compound	symmetry	system	theory	remark	result
Ag3In4	I4/mmm	-	DFT-r2SCAN	-	lattice constant a 3.356 Å; lattice constant c 27.31 Å; density 8.452 g/cm³; mean distance to the nearest neighbour 3.007 Å
YBa2Cu3O7	Pmmm	+3% strain along [100], no Poisson relaxation	DFT-r2SCAN	-	mean distance to the nearest neighbour 2.101 Å; shortest distance from Y to its first shell of neighbours 2.413 Å; longest distance from Y to its first shell of neighbours 2.413 Å
Ti3Ru2Al3	Pmm2	-	DFT-PBEsol	doubtful: it includes the strain energy of another functional's geometry	formation energy -0.47 eV/atom
IrAg3	Pmm2	-	DFT-r2SCAN	-	net magnetic moment 0.19 μB/atom
Zr2IrRuNi2Si4	C222	-	DFT-r2SCAN	-	volume 14.5 Å³/atom
AlB3P4	P-43m	+4.5% [111] uniaxial strain	DFT-PBE	-	calculated band gap 0.56 eV
GeSi7	Cmm2	1.5 GPa	DFT-PBE	-	volume 21.7 Å³/atom
NaLaZr2O6	P4/mmm	at 16 GPa	DFT-r2SCAN	doubtful	mean electron effective mass 0.59 m_e
SiGe	R-3m	-	GFN1-xTB (tight binding)	-	bulk modulus 78 GPa
GaB2P3	Cmc21	+2.4% biaxial strain parallel to (100), zero out-of-plane strain	CHGNet 0.3.0 (machine-learned potential)	-	energy relative to the unstrained cell 10.97 meV/atom; mean in-plane stress, positive in tension 4.906 GPa
MnFe3Ni3Co	Pmm2	3 GPa	DFT-PBEsol	-	lattice constant a 3.990 Å; lattice constant b 7.992 Å; lattice constant c 5.415 Å; density 8.800 g/cm³; mean distance to the nearest neighbour 2.385 Å; shortest distance from Co to its first shell of neighbours 2.391 Å
CdSn2MgO4	Pmm2	at 6 GPa	r²SCAN+D3(BJ)	-	volume 14.6 Å³/atom